Calculated properties

Q: What does r2SCAN give for the Ti2TaGe2(221) surface [No. 127]?
A: The surface energy per unit area is 1.99 J/m^2.

Q: What does r2SCAN give for the Ni2Ga(11-23) surface [No. 194] (treated as non-magnetic)?
A: The surface energy per unit area is 2.02 J/m^2.

Task: estimate the r2SCAN result for the Zr3GeN(130) surface [No. 63].
Answer: surface energy per unit area 1.62 J/m^2

Task: estimate the r2SCAN result for the (011) surface of LaTa3O9 [P21/m].
Answer: surface energy per unit area 0.66 J/m^2

Q: What does r2SCAN+rVV10 give for the (221) surface of B2 ScRh [Pm-3m]?
A: The surface energy per unit area is 2.28 J/m^2.

Task: estimate the r2SCAN result for the Pb8HfZr4Ti3O24(001) surface [No. 107].
Answer: surface energy per unit area 0.82 J/m^2

Q: What does r2SCAN+rVV10 give for the AgPN2(112) surface [No. 122]?
A: The surface energy per unit area is 1.97 J/m^2.

Task: estimate the r2SCAN result for the HoNiGa4(150) surface [No. 63] (treated as non-magnetic).
Answer: surface energy per unit area 1.23 J/m^2

Q: What does r2SCAN give for the PrPdSn(11-21) surface [No. 189]?
A: The surface energy per unit area is 1.02 J/m^2.

Task: estimate the r2SCAN result for the (110) surface of NaBi3O4Br2 [Amm2].
Answer: surface energy per unit area 0.66 J/m^2

Task: estimate the r2SCAN+rVV10 result for the GaSb2Te(110) surface [No. 123].
Answer: surface energy per unit area 0.41 J/m^2

Task: estimate the r2SCAN result for the cubic perovskite RbPaO3(210) surface.
Answer: surface energy per unit area 1.12 J/m^2